DFT results

formula & case & functional & remark & ¹¹B isotropic HFCC [MHz] & axial part b of the boron-11 hyperfine tensor (where A∥ = a + 2b) [MHz] \\
\hline
c-BN & boron vacancy, charge 0, spin 3/2, about Td symmetry, nucleus: B with 4 N at 1.52 to 1.58 Å, 1.52 Å from the atom with the most spin, mean of 12 alike & r²SCAN on HSE06 geometries & in a test radical the isotropic part was over 25% off the all-electron value & -6.67 & 0.96 \\